DFT results

According to MACE-MPA-0 (machine-learned potential), CaMnZn2 [P4/nmm] (remark: doubtful: it relaxed to a cell whose proportions differ from the given one's by over 8%) has a modulus of rigidity (Hill average) of 4.53 GPa, an E_VRH of 13.08 GPa, a C11 of 43.72 GPa, a C12 of 40.61 GPa, a C13 of 35.97 GPa and a C33 of 37.91 GPa.

At the PBE+rVV10L level, a sheet of Ta2Nb2SeS3Te4 (remark: doubtful: it includes the strain energy of another functional's geometry) shows an enthalpy of mixing from the two-dimensional end members TaNbSe₂Te₂ and TaNbS₂Te₂ of the same structure type of -0.888 meV atom⁻¹.